First-principles data

strained cells' levels (r2SCAN, without spin-orbit coupling) run on nadorite (PbSbO₂Cl) finished: hole deformation potential = 2.0 eV
strained cells' levels (r2SCAN, without spin-orbit coupling) run on KTiPSe₅ (space group C2/m, No. 12) finished: hole deformation potential = 0.9 eV
strained cells' levels (r2SCAN, without spin-orbit coupling) run on Ag₂ZnIn₂S₅ (space group Cm, No. 8) finished: hole deformation potential = 2.4 eV
strained cells' levels (r2SCAN, without spin-orbit coupling) run on MgCdSi₂P₄ (space group I4̄, No. 82) finished: hole deformation potential = 1.6 eV
strained cells' levels (r2SCAN, without spin-orbit coupling) run on Cd₄Se₃S (space group Pmn2₁, No. 31) finished: hole deformation potential = 1.7 eV
strained cells' levels (r2SCAN, without spin-orbit coupling) run on CsGaS₂-mC16 finished: hole deformation potential = 0.8 eV
strained cells' levels (r2SCAN, without spin-orbit coupling) run on LaCdAsO (space group P4/nmm), temperature: 300, bands: hse06, carriers: holes, doping: 19 finished: hole deformation potential = 3.7 eV
strained cells' levels (r2SCAN, without spin-orbit coupling) run on ZnGeAsP (space group I212121) finished: hole deformation potential = 1.9 eV